Ru₄ZnGa₅ (space group P4/mmm, #123) by GGA-PBEsol → volume 13.6 Å3/atom